transition state of the gas-phase protolysis Pt(CH3)3Cp + CH3OH → Pt(CH3O)(CH3)3 + CpH, singlet path | ωB97X-D3(BJ) | imaginary frequency magnitude 476 cm⁻¹ | Hirshfeld fragment charge (first reactant) 0.19 e
the transition state of the gas-phase protolysis Ti(NH2)2I2 + NH3 → Ti(NH2)3I + HI, singlet path | ωB97X-D3(BJ) | imaginary frequency magnitude 224 cm⁻¹ | Hirshfeld fragment charge (first reactant) -0.04 e
transition state for the gas-phase protolysis reaction RuCl2(CO)3 + N2H4 → Ru(NH2NH)Cl(CO)3 + HCl, singlet path, step 1 of 2 | ωB97X-D3(BJ) | imaginary frequency magnitude 208 cm⁻¹ | Hirshfeld fragment charge (first reactant) -0.32 e
gas-phase ligand-exchange TS for W(CH3)6 + Zn(C2H5)2 → W(C2H5)(CH3)5 + Zn(C2H5)(CH3), singlet path, step 2 of 2 | ωB97X-D3(BJ) | imaginary frequency magnitude 73 cm⁻¹ | C–Zn bond length (additional bond between the reactants) 2.57 Å | C–Zn Mayer BO (additional inter-reactant bond) 0.13 | Hirshfeld fragment charge (first reactant) -0.08 e
transition state for the gas-phase protolysis reaction VCl4 + N2H4 → V(NH2NH)Cl3 + HCl, doublet path | ωB97X-D3(BJ) | imaginary frequency magnitude 184 cm⁻¹ | Cl–H bond length (additional bond between the reactants) 2.20 Å | Cl–H Mayer BO (additional inter-reactant bond) 0.17 | Hirshfeld fragment charge (first reactant) -0.43 e | total spin population on the atoms of the first reactant 1.01
second transition state in the aqueous cleavage of the Ga-N bond of Ga(OH)2(H2O)-NHGa(OH)2(H2O) (a cluster model of GaN) by two HF, 3 further explicit waters, etchant at 1 mol/L, its parts already together, a path on which the metal first binds the new group; at this point: Ga-F forms | B3LYP-D4/C-PCM | imaginary frequency magnitude 108 cm⁻¹ | angle of the bond being formed to the leaving-group bond 84 degrees
transition state for the gas-phase protolysis reaction MoBr4 + H2O2 → Mo(OOH)Br3 + HBr, triplet path | ωB97X-D3(BJ) | imaginary frequency magnitude 693 cm⁻¹ | Hirshfeld fragment charge (first reactant) -0.08 e | total spin population on the atoms of the first reactant 1.96
transition state of the gas-phase reaction Ru(cymene) + Si(OH)3(Si(OH)3) → Ru(Si(OH)3)2(cymene), singlet path; second reactant: a molecular model of an oxygen vacancy, which is an Si-Si bond; surface modeled: silica; cymene: p-cymene | ωB97X-D3(BJ) | imaginary frequency magnitude 207 cm⁻¹ | Ru–O bond length (additional bond between the reactants) 2.29 Å | Ru–O Mayer BO (additional inter-reactant bond) 0.22 | Hirshfeld fragment charge (first reactant) 0.25 e